Crystal; Space group; Case; Functional; Result; experimental value
Co3Cu; -; slab model of the (11-20) surface, ~7 Å thick ({110} of the parent cubic lattice), outermost Cu replaced by Pd; DFT-PBEsol; "mean nearest-neighbour distance 2.376 Å; thickness t measured between outermost atomic centres 6.472 Å; nearest-neighbour separation between a substitutional atom and the host film 2.525 Å"; -
CoNi; P-6m2; -; WC; "D(E) averaged from about 0.4 eV below to about 0.4 eV above E_F 1.065 states/eV per atom; spin polarization ratio near the Fermi energy -70.59 %; largest on-site spin moment 1.771 μ_B"; CoNi (Fm-3m): ordered moment 1.8 μB (for Co, neutron diffraction)
Li2AgAsSe4; I-42m; -; DFT (r2SCAN); average electron effective mass 0.43 m0; -
BeNaP; P4/nmm; (1 0 0) surface plane, 9.4 Å slab; vdW-DF3-opt1; E_vac − E_VBM 3.82 eV; -